Calculations on interstitial Rh in wurtzite GaN (space group P63mc) (charge +1, spin 1, about C3v symmetry, nucleus: Ga with 4 N at 1.92 to 2.02 Å and 1 Rh at 2.60 Å, 2.6 Å from the atom with the most spin, mean of 3 alike) with HSE06 (remark: the isotropic part lacks core polarization) yield a gallium-69 hyperfine parameter along the principal axis of weakest coupling of -5.82 MHz, a ⁶⁹Ga A-tensor eigenvalue of intermediate magnitude of -6.19 MHz and a ⁶⁹Ga principal hyperfine coupling constant (largest in magnitude) of -7.41 MHz.